Computed values

monoclinic Cu2NiSiO5 in C2/m (at 600 K) was studied in r2SCAN+U, where its median v_g of heat-carrying phonons along the κ_max direction equals 3.1 km/s and its median phonon scattering time for heat-carrying modes in the direction of best heat conduction equals 5.1 ps.
Within r2SCAN meta-GGA, Cs2Co3S4 in Ibam (at 300 K) is found to have a median v_g of heat-carrying phonons along the κ_max direction of 1.4 km/s and a median phonon scattering time for heat-carrying modes in the direction of best heat conduction of 7.0 ps.
Within r2SCAN meta-GGA, orthorhombic SrP8N14 in Cmcm (at 600 K) is found to have a median v_g of heat-carrying phonons along the κ_max direction of 3.6 km/s and a median phonon scattering time for heat-carrying modes in the direction of best heat conduction of 2.7 ps.
AgPtF6 in P-1 (at 300 K) was studied in r2SCAN meta-GGA, where its median v_g of heat-carrying phonons along the κ_max direction equals 1.6 km/s and its median phonon scattering time for heat-carrying modes in the direction of best heat conduction equals 3.4 ps.
gamma′-V2O5 (at 300 K) was studied in r2SCAN meta-GGA, where its median speed of heat-carrying phonons along the lowest-κ direction equals 1.4 km/s and its τ_median of heat carriers along the axis of smallest κ equals 1.8 ps.
Within r2SCAN+rVV10, monoclinic Ba2GaSnP in P2_1/m (at 300 K) is found to have a median speed of heat-carrying phonons along the lowest-κ direction of 1.1 km/s and a τ_median of heat carriers along the axis of smallest κ of 18 ps.
orthorhombic Sr2Sb2O5 in Pnma (at 300 K) was studied in r2SCAN meta-GGA, where its median v_g of heat-carrying phonons along the κ_max direction equals 1.9 km/s and its median phonon scattering time for heat-carrying modes in the direction of best heat conduction equals 15 ps.
Within r2SCAN+rVV10, Cs2Ag2ThSe4 in C2/m (at 300 K) is found to have a median v_g of heat-carrying phonons along the κ_max direction of 1.1 km/s and a median phonon scattering time for heat-carrying modes in the direction of best heat conduction of 11 ps.